First-principles data

1. gadolinium indate (R-3c): DFT (PBEsol) density ρ 7.994 g/cm^3, average nearest-neighbor distance 2.154 Å, lattice parameter along the a axis 5.793 Å, c 13.72 Å, mean distance d_avg of the 6 nearest atoms from the In site 2.142 Å